Computed values

According to HSE06, an O vacancy with added 2 H near the interface of SiO2 on Si(001) (model 3) (at a depth of 0.3 Å in the Si from interface 1) (remark: one site in one model; one charge is only metastable; this method missed its lab check) has a Fermi energy relative to the Si VBM at which charge states +2 and 0 are equally stable of -0.62 eV and a Fermi energy relative to the Si VBM at which charge states +1 and 0 are equally stable of -1.45 eV.
At the r²SCAN+rVV10 level, substitutional defect Sc_S in an unsupported 2H-WS2 sheet one monolayer thick shows a q at E_F = E_VBM + E_g/2 of 0.00 e.
According to HSE06, H added to a Si vacancy near the interface of amorphous SiO2 on amorphous InGaZnO4 (at a depth of 1.8 Å in amorphous SiO2 from interface 1) (remark: one site in one model; the passivant doesn't stay bonded at the defect; the defect moves or rebonds away from this site; includes a wider rearrangement of the stack; an unsure charge correction; this method missed its lab check) has an ε(-1/-3) − E_VBM, a-InGaZnO4 of 2.13 eV.
At the rev-vdW-DF2 level, the reaction Cu(P(CH3)3)(acac)* → Cu(acac)* + P(CH3)3* on Al/Cu-terminated θ-CuAl2(101) (acac: acetylacetonate) shows a transition-state Cu–P bond length for the bond being broken of 2.89 Å, a magnitude of the imaginary frequency at the transition state in the rigid-slab approximation of 69 cm^-1, a net Bader charge of the adsorbate at the transition state of -1.32 e and a change in forward activation energy on including zero-point energy of -0.02 eV.
According to HSE06 on r²SCAN geometries, an O atom (bonded to 1 Ga and 2 Zn; 3.15 Å from the defect) at interstitial H (charge +1; as a hydroxyl; nearest metals Ga at 2.4 Å, Ga at 2.4 Å, Ga at 2.5 Å, Ga at 2.9 Å and Zn at 3.1 Å) in amorphous ternary oxide containing gallium and zinc in a mole ratio of 5 to 1 (remark: such values missed their lab check; a learned potential made the glass) has a ¹⁷O quadrupolar coupling constant C_Q of 5.10 MHz.
At the ωB97M(2) with measured sublimation enthalpies and rev-vdW-DF2's formation energy of the solid level, the reaction MoI4(g) + 12 SiHCl3(g) → MoSi2(s) + 6 SiCl4(g) + 4 SiCl3I(g) + 6 H2(g) (remark: the same calculation in ωB97M-V missed its lab check) shows a ΔH(298 K) of reaction of -3.42 eV.
According to RPBE//rev-vdW-DF2, loss of one F atom from adsorbed SiH2F2 to the surface, forming SiH2F* and F*, on Si-terminated Mo5Si3(110) (remark: not checked against measurements) has a ΔE_r (each adsorbed species calculated separately) of -0.03 eV.
According to r2SCAN, a free-standing [001] NW (diameter 0.74 nm) of Cu3Al [Pmmn] (with a the shorter of a and b, 16 atoms per period, composition Al4Cu12) (remark: not checked against measurements) has an excess energy with respect to bulk at 0 K of 0.782 eV/atom and an energy relative to bulk, normalised to the nominal surface area (T = 0 K) of 1.93 J m⁻².
According to HSE06, the Y-P pair (Y_{Ge}–P_{Ge}) in α-quartz GeO2 [P3121] (charge +1, spin 1/2, about C1 symmetry, nucleus: O with 1 Ge at 1.81 Å and 1 Y at 2.48 Å, with the most spin) (remark: a lower, rearranged state exists) has a ¹⁷O Fermi contact term of -45.6 MHz, an anisotropic ¹⁷O hyperfine coupling constant b (A∥ = a + 2b) of -135 MHz, a ¹⁷O NQCC of -14.3 MHz, a η_Q of 0.80, an atomic spin population (Voronoi partitioning) of 0.932 electrons and a spin-up minus spin-down s occupation in the atom's PAW sphere of 0.013 electrons.
At the HSE06 level, N on P's site next to interstitial H in zinc-blende GaP [F-43m] (charge 0, spin 1/2, about C3v symmetry, nucleus: P with 4 Ga at 2.35 to 2.36 Å, 5.81 Å from the atom with the most spin, mean of 3 alike) (remark: the isotropic part lacks core polarization) shows an isotropic ³¹P hyperfine coupling constant of 55.8 MHz and a ³¹P dipolar HFC A_dip (A∥ = A_iso + 2A_dip) of 5.77 MHz.
According to HSE06-D3(BJ)//r²SCAN+rVV10, the reaction Zr* + THF(g) → Zr(THF)* at a top Zr atom (originally bonded to 6 F; already out on the surface, 6.4 Å from its lattice site) on F-covered monoclinic ZrO2(-111), 18.0 F atoms/nm² (on a reconstructed surface, cell area 1.33 nm²) (remark: not checked against measurements; includes a rearrangement of the surface; the surface has many rebuilt forms, and lower ones may exist; the surface is metastable, as it has a lower form) has a ligand uptake energy (negative = exothermic) of -1.58 eV.
According to r²SCAN with a full core hole, an O atom (of a hydroxyl; neighbours Zn at 2.02 Å (which has 4 O), Zn at 2.06 Å (5 O), Zn at 2.06 Å (4 O); H at 0.975 Å; 0.97 Å from the defect) at interstitial H (charge +1; as a hydroxyl; nearest metals Zn at 2.4 Å, Zn at 2.4 Å, Zn at 2.5 Å, Zn at 2.6 Å and Zn at 2.8 Å) in amorphous Ga-Zn oxide (Ga:Zn = 1:5) (remark: such values missed their lab check; a learned potential made the glass; includes a lasting rearrangement of the glass) has an E_onset(with defect) − E_onset(without defect) for the same atom's O K-edge absorption of 1.21 eV and an O K-edge XAS centroid shift vs. the same atom in the defect-free structure of 0.56 eV.
According to HSE06, La_{i} diffusion in ZB InP (path: the lowest for long-range travel, charge +3) (remark: a rival form or path lies close; the same calculation in r2SCAN missed its lab check) has a migration volume (positive if pressure raises the barrier) of -5.8 Å³, a rate of change of the diffusion barrier with equibiaxial tensile strain in the (001) plane, lowest value over orientations of -4 meV/%, a highest slope of migration energy vs. tensile biaxial strain in the (001) plane among hop orientations of 36 meV/%, a minimum strain derivative of the migration barrier over orientations, uniaxial stress along [110] (tensile strain positive) of -16 meV/% and a largest (most positive) strain coefficient of the migration energy among orientations, under uniaxial tension along [110] of 29 meV/%.
At the r2SCAN level, Ce on Hf's site in HfSiO4 [I41/amd] shows a r_min(Ce–O), charge state q = 0 of 2.22 Å, an off-center distance of the Ce dopant, charge state 0 of 0.01 Å, a r_min(Ce–O), charge state q = -1 of 2.29 Å and an off-center distance of the Ce dopant, charge state -1 of 0.02 Å.
According to rev-vdW-DF2, adsorbed O atom on I-precovered Mo(321), I precoverage 6.3 × 10¹⁴ cm⁻² (surface cell area 1.11 nm²) has a shortest O–Mo bond length between adsorbate and surface of 1.99 Å.
According to optB88-vdW//rev-vdW-DF2, the reaction Al(CH3)3F* → Al(CH3)2F* + CH3* on Al/Ru-terminated RuAl(110) (remark: this method puts whole depositions too far uphill; a bond is so stretched that an adsorbate may be little more than its pieces) has a ΔE_r (each adsorbed species calculated separately) of -0.97 eV.
According to r²SCAN+rVV10 with HSE06 band edges, Pt at an interstitial site in wurtzite CdSe [P63mc] (chemical potentials referenced to the elemental phases) (remark: a lower state may be missing; not checked against measurements) has a defect formation enthalpy with the Fermi energy at midgap of 1.72 eV and a lowest-formation-energy charge state at midgap of 0.00 e.
At the rev-vdW-DF2//r²SCAN+rVV10 level, the reaction Zr(NEtMe)4 → Zr(NEtMe)3* + NEtMe* (dissociative adsorption) on clean Si(100) p(2×2) with buckled dimers (1.18 nm² supercell) (remark: r2SCAN+rVV10 missed its lab check on barriers; a higher saddle may lie on the way; crowded by its periodic images; the saddle covers only a later part of the step) shows an E_a (from the adsorbed state) of 1.27 eV and a TS energy relative to isolated reactants of -2.67 eV.
At the HSE06 level, As on Si's site next to Zr on Si's site in α-quartz SiO2 [P3221] (charge 0, spin 1/2, about C1 symmetry, nucleus: O with 1 Si at 1.63 Å and 1 As at 1.75 Å, 1.75 Å from the atom with the most spin) (remark: this charge is never the stable one) shows a ¹⁷O Fermi contact term of -38.4 MHz, an anisotropic ¹⁷O hyperfine coupling constant b (A∥ = a + 2b) of -9.71 MHz, a ¹⁷O NQCC of -7.39 MHz, a η_Q of 0.36, an atomic spin population (Voronoi partitioning) of 0.054 electrons and a spin-up minus spin-down s occupation in the atom's PAW sphere of 0.005 electrons.
At the optB88-vdW//rev-vdW-DF2 level, the Ni(CH2CHCH2)2 adsorbate on the NiSi(111) slab with mixed Ni–Si termination and a pre-existing H adlayer of 2.6 atoms/nm² (surface cell area 1.16 nm²) (remark: the same calculation in rev-vdW-DF2 missed its lab check on clean surfaces; the layer rearranges into a higher form than its reference, and a lower one may exist) shows an adsorption energy, with more negative values meaning stronger binding of -2.35 eV and an adsorption energy penalty vs. the clean surface (positive = weaker binding) of 0.89 eV.
At the TASK on r²SCAN geometries level, anatase-phase TiO2 (space group I41/amd) with 0.781% of the O atoms replaced by F (4.6×10²⁰ cm⁻³) (periodically repeated neutral dopants, lattice constants fixed at the undoped r2SCAN values, no SOC) (remark: not checked against measurements) shows a v_doped/v_undoped (band velocity at the Fermi surface, supercell folding corrected) of 0.98, a spectral weight of the unfolded band at the Fermi surface of 99 %, a relative F weight in the band's Fermi-surface states of 0.0 % and a contribution of the replaced host atom to the band at the Fermi surface before doping of 0.0 %.
At the r²SCAN with a full core hole level, an O atom (neighbours Zn at 1.91 Å (which has 4 O), Zn at 1.96 Å (4 O), Zn at 2.00 Å (4 O), In at 2.18 Å (5 O)) in amorphous ternary oxide containing indium and zinc in a mole ratio of 1 to 2 (defect-free, melt-quenched sample 1, broadened by 1 eV, energy scale aligned to the experimental peak of ZnO) (remark: such values missed their lab check; a learned potential made the glass) shows an O K-edge absorption threshold (taken at a cross-section of 0.25 Mb) of 532.01 eV, a center of mass of the O K-edge XAS spectrum between 528 and 548 eV of 538.62 eV, an O K-edge XANES peak energy (peak 1 of 2) of 534.7 eV and a position of the 2nd of 2 oxygen K-edge absorption peaks of 536.9 eV.
According to HSE06-D3(BJ)//r²SCAN+rVV10, the reaction PH3(g) + CH3* → PH2* + CH4(g) (exchange with a surface group; the molecule's H atom bonds to the surface group's C atom, and the rest of the molecule stays on the surface) at a surface Ga atom on otherwise clean GaAs(111)A-2×2 (a neighbouring As bears H, 1.66 nm² cell) (remark: not checked against measurements) has an activation barrier from the adsorbed state of 1.14 eV, an E_TS relative to separated reactants of 0.39 eV and a reverse barrier from the adsorbed products of 1.43 eV.
According to LAK on r²SCAN geometries, F-43m BAs with [C_B] = 1.1×10²¹ cm⁻³ (3.12% of B sites) (periodically repeated neutral dopants, lattice constants fixed at the undoped r2SCAN values, no SOC) (remark: not checked against measurements) has an energy of the lowest split conduction-band-edge level in the doped crystal relative to the undoped edge of -0.185 eV, a spectral weight (split conduction band edge, lowest level) of 58 %, a ΔE of the second-lowest split CBM level (doped minus undoped) of -0.024 eV, a CB-edge spectral weight in the 2nd-lowest split level of 32 %, a doping-induced shift of the third-lowest sublevel of the split conduction band edge of 0.646 eV and a spectral weight of the third-lowest level into which the conduction band edge splits of 10 %.